Simulation summary

| Compound | Symmetry | Theory | Result |
|---|---|---|---|
| Sr3Au8 | No. 71 | r2SCAN | bulk modulus 64 GPa |
| K2AgClF6 | No. 2 | r2SCAN+SOC | valence spin splitting 0.00 meV; valence spin splitting coefficient α 0.00 eV Å; conduction spin splitting 0.00 meV; conduction spin splitting coefficient α 0.00 eV Å |